Within DFT-PBEsol, WMo2C3 (space group P-6m2) (+1% uniaxial strain along [1-100]) is found to have a cell volume per atom of 10.2 Å3/atom.

Within DFT-PBEsol, Be3B2O6 (space group P4_2/mnm) (-2% uniaxial strain along [100]) is found to have a cell volume per atom of 6.9 Å3/atom.

Within AM05, Zr3Co3GeSi2 (space group P-6) is found to have a cell volume per atom of 14.5 Å3/atom.

Within PET-MAD-S 1.6+D3(BJ) (machine-learned potential), AlBN2 (space group P-6m2) is found to have a cell volume per atom of 12.8 Å3/atom.